Simulation summary

a substitutional H on an O site in amorphous gallium zinc oxide (Ga/Zn = 2/1) (charge state -1, H bonded to Ga (1.54 Å), closest O 2.58 Å away from H) was studied in DFT (r2SCAN) (remark: a learned potential made the glass; this method's wavenumbers just missed their lab check), where its wavenumber of the stiffest harmonic H mode equals 1956 cm-1 and its Bader net charge on hydrogen equals -0.35 e. H interstitial in amorphous In-Ga-Zn-O (In:Ga:Zn = 1:4:1) (charge state -1, H bonded to Ga (1.54 Å), closest O 2.50 Å away from H) was studied in DFT (r2SCAN) (remark: a learned potential made the glass; this method's wavenumbers just missed their lab check), where its wavenumber of the stiffest harmonic H mode equals 1980 cm-1 and its Bader net charge on hydrogen equals -0.40 e.